Calculated properties

Q: What does PET-OMat-S (machine-learned potential) give for the scandium titanium zinc nitride Sc₂TiZnN in P4/mmm?
A: The energy of formation is -1.0 eV per atom.